DFT results

At the r2SCAN level, a Sc3PdO(100) slab (space group I4/mcm, #140) (12.1 Å thick film) shows a density of states within about 0.2 eV of the Fermi level of 0.786 states/eV per atom.

According to rMS-RPBEl, the point defect S(Se) in AgAlSe2O8 (space group C2/m, #12) (1 out of 8) (remark: doubtful: it includes the strain energy of another functional's geometry) has a substitution energy of -3.05 eV.